DFT results

DFT (r2SCAN) gives Mg2Ni6B (Fm-3m) (remark: the magnetic order is undecided) a highest magnetic moment on any atom of 0.12 μB, a μ_0M_s of 0.07 T, a magnitude of the spin polarization at the Fermi level of 77 % and an energy of the lowest non-ferromagnetic order relative to the ferromagnetic state of 2 meV per magnetic atom.

DFT (r2SCAN) gives La4Ni3Rh (Pmm2) a bulk modulus B_0 of 61 GPa.

DFT (r2SCAN) predicts that Ti3Ru (Immm) has a magnetization M of 0.00 μB per atom.

DFT (r2SCAN) predicts that the (2 0 -1) surface plane of CrTa2S6 (C2/m) has an electron work function of 5.33 eV.

r2SCAN+rVV10 gives Sc2Si (Pnma) a highest magnetic moment on any atom of 0.49 μB, a μ_0M_s of 0.35 T, a magnitude of the spin polarization at the Fermi level of 15 % and an energy of the lowest non-ferromagnetic order relative to the ferromagnetic state of 26 meV per magnetic atom.

DFT (r2SCAN) predicts that YScSi2O7 (P2/c) has a shear modulus μ of 68 GPa and a Young modulus of 178 GPa.

DFT (r2SCAN) predicts that B1 chromium nitride has a theoretical density of 6.17 g cm⁻³, a formation energy with respect to competing phases of -318 meV/atom and a cohesive energy of 5.00 eV atom⁻¹. In experiments on CrN (Fm-3m), the density is 6.14 g/cm³ (cubic, theoretical) and the cohesive energy is 5.14 eV per atom (NaCl type).

hybrid DFT (HSE06) predicts that Ba2TeSe2 (I4/mmm) has a calculated direct gap E_g^dir of 2.36 eV.

r2SCAN+rVV10 gives the (10-11) surface plane of Ba2H3I (P-3m1) a specific surface energy of 0.43 J m-2.

DFT (r2SCAN) gives LiLaAlGe2 (I-4m2) a theoretical density of 5.22 g cm⁻³, a formation energy with respect to competing phases of 19 meV/atom and a D(E_F) of 0.37 per eV per atom.

DFT (r2SCAN) gives NiTaO4 (Cmmm) a calculated direct gap E_g^dir of 0.51 eV.

r2SCAN+U gives Na3Mn2SbO6 (C2/m) a bulk modulus B_0 of 101 GPa.

diffusion Monte Carlo on cohesion (with LDA's fixed nodes, against r2SCAN+rVV10) gives NaAlTe2 (I4/mcm) a DMC correction to the cohesive energy of -0.08 eV atom⁻¹.

DFT (r2SCAN) gives Dy6InS4 (C2/m) a formation energy of -1.71 eV atom⁻¹.

AFQMC on cohesion (against r2SCAN) gives SrCd2As2 (P-3m1) a change in cohesive energy on going from DFT to auxiliary-field QMC of -0.10 eV atom⁻¹.

DFT (r2SCAN) predicts that B20 nickel monosilicide (P2_13) has a shear modulus μ of 45 GPa and a Young modulus of 125 GPa. When NiSi (Pnma) is measured, the Young's modulus is 132 GPa (average in polycrystalline thin film).

DFT (r2SCAN) predicts that Fe6Ge5 (C2/m) has a volume of 13.2 Å3/atom.

DFT (r2SCAN) gives Cu2GeTeSe2 (Imm2) a bulk modulus B_0 of 63 GPa.

DD-RSH-CAM with spin-orbit coupling predicts that Zn2Si2AsP3 (C2) has a calculated minimum direct energy gap less the fundamental gap with the dielectric-dependent range-separated hybrid DD-RSH-CAM of 0.00 eV.

the RPA on the spins' coupling (on r2SCAN+U's orbitals) gives garnet-type Mn3Al2Ge3O12 (remark: too small to rank the orders) a RPA energy gain of ferromagnetic over antiparallel alignment of -3 meV per magnetic atom.

DFT (r2SCAN) gives Mn5As4 (Cmc2_1) a formation energy of -0.42 eV atom⁻¹.

a photovoltaic cell's simulation (drift-diffusion, with HSE06's gap and AMSET on r2SCAN's bands) gives BeSiP2 (I-42d) (light: lamp, lifetime: 1, gap: HSE06, bands: semilocal) a light-to-electricity conversion efficiency under the lamp of 0.325 %, an open-circuit voltage under lamp illumination of 0.60 V, a short-circuit photocurrent normalised to incident optical power from the lamp of 8 mA/W and a fill factor under lamp illumination of 72 %.

DFT (r2SCAN) gives Ca3BiO6 (R-3) a theoretical density of 4.66 g cm⁻³, a formation energy with respect to competing phases of 86 meV/atom, a cohesive energy of 4.81 eV atom⁻¹ and a D(E_F) of 0.67 per eV per atom.

DFT (r2SCAN) predicts that Sc3S2 (R-3m) has a magnetization M of 0.17 μB per atom.

r2SCAN+rVV10 predicts that AgCuCdSiTe4 (I-4) has a theoretical density of 5.85 g cm⁻³, a formation energy with respect to competing phases of 12 meV/atom and a cohesive energy of 3.13 eV atom⁻¹.

DFT (r2SCAN) predicts that Y2Fe5Ni3B2 (P6mm) has a bulk modulus B_0 of 152 GPa.

r2SCAN+rVV10 gives RbZnBi (P6_3/mmc) a formation energy of -0.36 eV atom⁻¹.

DFT (r2SCAN) predicts that Ca6N3H2Br (P-3m1) has a calculated band gap of 2.50 eV.

DFT (r2SCAN) predicts that tribarium silicate (Ba3SiO5) (I4/mcm) (gap: HSE06, wavelength: 589, thickness: 500) has a calculated Kane energy at the minimum direct band gap of 0.00 eV.

DFT (r2SCAN) predicts that the (021) surface of Ba3MoN4 (Pbca) has a specific surface energy of 0.57 J m-2.

DFT (r2SCAN) gives Co21Ge2B6 (Fm-3m) a theoretical density of 8.59 g cm⁻³, a formation energy with respect to competing phases of 27 meV/atom, a cohesive energy of 5.08 eV atom⁻¹ and a D(E_F) of 0.78 per eV per atom.

r2SCAN+U gives CaVSiO5 (P2_1/c) a volume of 11.3 Å3/atom.